First-principles data

Compound & Symmetry & System & Theory & Remark & Result \\
\hline
Bi4 S7 Sn1 & P-3m1 & - & rVV10 & - & bulk modulus B0 40 GPa \\
D019 Fe3Sn & P63/mmc & uniaxial strain ∥ [1-100]: -0.5% & HSE & - & calculated band gap 0.00 eV \\
FrLi3S2 & P-3m1 & -2% biaxial strain in the (10-10) plane & r²SCAN & without LO-TO splitting & top zone-centre optical mode 670 cm⁻¹ \\
Ag1 Cl2 Cs2 F4 Tl1 & I4/mmm & - & r²SCAN & - & formation energy -1.99 eV atom⁻¹ \\
Au2 Cu1 Sb1 Se4 & I-42m & under 1.5 GPa & r²SCAN & - & calculated band gap 0.00 eV \\
As2 Co1 La1 Ni1 & I-4m2 & - & HSE & - & DOS within ~0.2 eV of EF 0.358 states/eV per atom; spin polarisation of the electronic states near the Fermi level 0.80 %; largest atomic spin magnetic moment 1.864 μ_B \\
Ca2 Cl1 I5 In2 & Amm2 & - & DD-PBE0 & - & calculated band gap 4.15 eV \\
La2 Pt1 Sn3 & Imm2 & - & r²SCAN & - & min. optical phonon freq. at Γ (imag. as negative) -49.21 cm⁻¹ \\
fluorite-type CoSi2 & - & (110)-plane biaxial strain: +1% & r²SCAN & - & λ 0.400; electronic mean free path at room temperature 10.62 nm \\
F2 N2 Si1 Sr2 & P-3m1 & - & GGA-PBEsol & - & bulk modulus B0 64 GPa \\
Dy2ScInO & P4/mmm & - & HSEsol & doubtful & DOS within ~0.2 eV of EF 0.433 states/eV per atom \\
Ba2 Ca4 Hf1 O8 & I4/mmm & - & MACE-MPA-0 (machine-learned potential) & - & average volume per atom 17.4 Å³/atom \\